Comparing methods with experiment: density

hcp Sm. Calculations give 7.248 g/cm³ with PBEsol and 7.18 g/cm³ with r²SCAN. Experiment gives 7.353 g/cm³ (β (hcp), 723 K).

margarite-2M1 (CaAl4Si2O10(OH)2). Calculations give 3.08 g/cm³ with r²SCAN. Measurements give 3.03 g/cm³ (margarite) and 3 g/cm³ (margarite, specific gravity).

Gd3Ga5O12 (Ia-3d). Calculations give 7.142 g/cm³ with PBEsol, 7.1 g/cm³ with r²SCAN and 7.09 g/cm³ with HSE06. Measurements give 7.08 g/cm³ (garnet).

Cs2Te (Pnma). Calculations give 3.98 g/cm³ with PBE, 4.09 g/cm³ with r²SCAN and 4.318 g/cm³ with PBEsol. Measurements give 4.3 g/cm³ (pycnometric).